Computed values

We ran hybrid DFT (HSE06) on Se substituting for N in ordered Sc₀.₁₂₅Al₀.₈₇₅N (space group Cm) (atomically ordered alloy, substitution at the 2a Wyckoff site, 4 neighbouring Al atoms, average site–Al distance 1.94 Å) and found that its distance from the Se atom to its nearest neighbour, Al (charge +1) is 2.33 Å and its displacement of the Se atom from the lattice site (charge +1) is 0.11 Å.